{"formula": "tetragonal Ti2Au", "sg": "I4/mmm", "xc": "vdW-DF-cx", "remark": "without LO-TO splitting", "maximum zone-center phonon frequency (no LO-TO splitting) [cm^-1]": 308}
{"formula": "Ba2LuSbO6", "sg": "Fm-3m, cubic", "case": "neutral Sb-on-Lu antisite defect, pure-element reservoirs, 40-atom supercell", "xc": "PBEsol+D3(BJ)", "remark": "doubtful: it includes the strain energy of another functional's geometry", "defect formation enthalpy ΔHf [eV]": 6.47}